LiCrBr4 (P2/m), at 300 K by r2SCAN+U+rVV10 → cubic forces at classical thermal displacements percent of harmonic 19, four phonon percent of heat carrying phonons scattering 10, tunnelling percent of conductivity 4
Ta2Ni2Mg2O9 (No. 165), 300 K by r2SCAN+U → cubic forces at classical thermal displacements percent of harmonic 16, four phonon percent of heat carrying phonons scattering 5, tunnelling percent of conductivity 5